Simulation summary

bare m-HfO2(-111) surface, surface Hf atom (bonded to 6 O, and to Cl of the adsorbate; 1.3 Å below the adsorbate-free surface's top heavy atom; one of 4 alike) beside reacted SiMeCl3 (split into CH3Cl2Si (on Hf and O) and Cl (on Hf)), coverage 0.76 × 10¹⁴ cm⁻²
functional: PBEsol ΔSCF on r2SCAN+rVV10 geometries
remark: its lab check passed, but had no case like this; other products may be lower; less sure for a transition metal in a compound
Hf 4f7/2 binding energy shift relative to the substrate peak: 0.13 eV